DFT-HSE06 gives nitrogen-site sulfur next to aluminum-site hafnium in w-aluminum nitride (charge +1, spin 1/2, about Cs symmetry, nucleus: N with 4 Al at 1.96 to 1.98 Å and 1 Hf at 2.40 Å, 2.4 Å from the atom with the most spin) a smallest-magnitude principal value of the ¹⁴N hyperfine tensor of 0.91 MHz, a ¹⁴N HFC principal value Aii (second largest in magnitude) of -2.16 MHz, a ¹⁴N hyperfine A-tensor eigenvalue with the largest absolute value of -2.32 MHz and a part of the ¹⁴N hyperfine constant a_iso due to core-electron spin polarization of -0.39 MHz.